DFT results

r2SCAN+rVV10 predicts that Mg2In4Se3S5 (P3m1) has a mean atomic volume of 24.8 A^3/atom. DFT-HSE06 predicts that CsSbO3 (R-3) has a total magnetic moment per atom of 0.00 μB per atom.